Formula  Space group  Functional  Result  experiment
GaN  P63/mmc, No. 194  r2SCAN+D4  lowest zone-center optical phonon frequency (negative if imaginary) -368.8 cm⁻¹; direction-averaged optical dielectric constant 5.887; n_avg (long-wavelength limit, mean over directions) 2.426  GaN (hexagonal, P63mc): electronic permittivity 5.35 (298 K); GaN (wurtzite, P63mc): refractive index 2.3 (at 1550 nm)
Al2AsSb  P3m1  PET-MAD-S 1.6 (machine-learned potential)  lowest zone-center optical phonon frequency (negative if imaginary) 63.51 cm⁻¹  -